amorphous Ga-Zn-O with Ga:Zn = 2:1, O atom (neighbours Ga at 1.82 Å (which has 4 O), Zn at 1.88 Å (4 O), Zn at 1.97 Å (4 O)), pristine, quenched model 1, 1 eV broadening, energies calibrated against the measured ZnO peak | r²SCAN with a full core hole (remark: not checked against measurements; a learned potential made the glass) | O K-edge σ<sub>abs</sub> at peak 1 of 3: 1.01 Mb | peak absorption cross section at the oxygen K edge (2nd peak out of 3): 0.77 Mb | photoabsorption cross-section σ at the 3rd of 3 O K-edge peaks: 0.51 Mb
ZnS (space group F-43m), S on Zn's site at the Zn core of the 30° Shockley partial, Burgers vector 1/6⟨112⟩, line along ⟨110⟩, glide plane (111), core structure: glide set, unreconstructed, one defect per 15.2 Å of line | r2SCAN meta-GGA (remark: this method missed its lab check in Si; includes the potential of a charged line, which depends on the cell) | E<sub>b</sub> to the dislocation (E<sub>b</sub> > 0 attractive), E<sub>F</sub> at midgap, q<sub>core</sub> = -2, q<sub>bulk</sub> = 0: 2.71 eV | defect–dislocation binding energy for q = -1, positive for attraction: 2.37 eV | defect–dislocation binding energy for q = -2, positive for attraction: 3.32 eV